Calculated properties

Calculations on cubic Laves phase Au$_{2}$Na with DFT (PBE) yield a lattice constant a of 7.940 Å, a density of 11.06 g/cm³, a mean distance to the nearest neighbour of 2.969 Å, a shortest distance from Na to its first shell of neighbours of 3.292 Å and a longest distance from Na to its first shell of neighbours of 3.438 Å. As measured, Au2Na (Fd-3m) has a = 7.79 Å (C15 (Cu2Mg type)).

Calculations on orthorhombic Al$_{3}$Cu$_{3}$Ag$_{4}$ in Amm2, orthorhombic (at a pressure of 10 GPa) with rev-vdW-DF2 yield a density of states within about 0.2 eV of the Fermi level of 0.252 states/eV per atom.

Calculations on monoclinic AlGaN$_{2}$ in Cm, monoclinic (+1.2% biaxial strain parallel to (001)) with BLYP yield a calculated smallest direct gap of 2.815 eV.

With MACE-MPA-0 (machine-learned potential), we obtain for rhombohedral In₂GaAlS₆ in R3 a volume of 20.4 Å³/atom.